Calculated properties

- cubic Fr$_{2}$RbCmCl$_{6}$ [Fm$\bar{3}$m, no. 225]: r²SCAN+rVV10 avg. Bader vol. (Fr) 49.4 Å3, avg. Bader vol. (Rb) 25.2 Å3, ⟨V$_{Bader}$⟩(Cm) 18.6 Å3, avg. Bader vol. (Cl) 38.0 Å3
- monoclinic bismuth metasilicate [C2/c, no. 15]: r²SCAN avg. Bader vol. (Bi) 18.4 Å3, avg. Bader vol. (Si) 2.9 Å3, avg. Bader vol. (O) 15.6 Å3
- rhombohedral Li$_{4}$Pt$_{3}$O$_{8}$ (lithium platinum oxide) [R$\bar{3}$m, no. 166]: r²SCAN avg. Bader vol. (Li) 3.2 Å3, avg. Bader vol. (Pt) 12.6 Å3, avg. Bader vol. (O) 13.5 Å3
- Hf2BN [Cmcm]: r²SCAN avg. Bader vol. (Hf) 12.7 Å3, avg. Bader vol. (B) 11.6 Å3, avg. Bader vol. (N) 12.2 Å3
- orthorhombic LaEuZr$_{2}$O$_{7}$ (lanthanum europium zirconium oxide) [Imma, no. 74]: r²SCAN avg. Bader vol. (La) 18.0 Å3, avg. Bader vol. (Eu) 15.5 Å3, avg. Bader vol. (Zr) 10.1 Å3, avg. Bader vol. (O) 14.3 Å3
- Tl5OCl2F [Cmc21]: r²SCAN+rVV10 avg. Bader vol. (Tl) 29.0 Å3, avg. Bader vol. (O) 15.0 Å3, avg. Bader vol. (Cl) 28.4 Å3, avg. Bader vol. (F) 14.3 Å3
- monoclinic C$_{3}$Se$_{2}$Y$_{6}$ [C2/m, no. 12]: r²SCAN avg. Bader vol. (Y) 17.3 Å3, avg. Bader vol. (C) 22.3 Å3, avg. Bader vol. (Se) 32.5 Å3
- orthorhombic Ca-La-Ir-Ga compound CaLaIrGa [Amm2, no. 38]: r²SCAN avg. Bader vol. (Ca) 15.2 Å3, avg. Bader vol. (La) 24.1 Å3, avg. Bader vol. (Ir) 32.5 Å3, avg. Bader vol. (Ga) 27.6 Å3
- HfMnGa2 [Pnma]: r²SCAN avg. Bader vol. (Hf) 15.4 Å3, avg. Bader vol. (Mn) 13.4 Å3, avg. Bader vol. (Ga) 17.9 Å3
- triclinic C$_{2}$H$_{8}$ONI [P$\bar{1}$, no. 2]: r²SCAN+rVV10 avg. Bader vol. (C) 7.6 Å3, avg. Bader vol. (H) 4.6 Å3, avg. Bader vol. (O) 15.4 Å3, avg. Bader vol. (N) 12.9 Å3, avg. Bader vol. (I) 52.5 Å3
- monoclinic Rb$_{4}$PtO$_{4}$ (rubidium platinum oxide) [C2/m, no. 12]: r²SCAN avg. Bader vol. (Rb) 25.8 Å3, avg. Bader vol. (Pt) 19.4 Å3, avg. Bader vol. (O) 16.8 Å3
- monoclinic CuPtO$_{4}$ (copper platinum oxide) [P2$_{1}$/c, no. 14]: r²SCAN+U avg. Bader vol. (Cu) 7.9 Å3, avg. Bader vol. (Pt) 11.6 Å3, avg. Bader vol. (O) 10.6 Å3
- hexagonal Ca-Cu-Ga compound Ca$_{2}$Cu$_{3}$Ga [P6$_{3}$/mmc, no. 194]: r²SCAN avg. Bader vol. (Ca) 13.7 Å3, avg. Bader vol. (Cu) 19.1 Å3, avg. Bader vol. (Ga) 21.5 Å3
- triclinic C$_{26}$H$_{20}$N$_{6}$ [P$\bar{1}$, no. 2]: r²SCAN+rVV10 avg. Bader vol. (C) 10.1 Å3, avg. Bader vol. (H) 5.8 Å3, avg. Bader vol. (N) 18.0 Å3
- cubic ordered ZnSe$_{0.875}$S$_{0.125}$ [F$\bar{4}$3m, no. 216]: r²SCAN avg. Bader vol. (Zn) 14.5 Å3, avg. Bader vol. (Se) 30.6 Å3, avg. Bader vol. (S) 27.6 Å3
- orthorhombic CsLiPuTe$_{3}$ (cesium lithium plutonium telluride) [Cmcm, no. 63]: r²SCAN+rVV10 avg. Bader vol. (Cs) 39.3 Å3, avg. Bader vol. (Li) 3.9 Å3, avg. Bader vol. (Pu) 22.2 Å3, avg. Bader vol. (Te) 50.0 Å3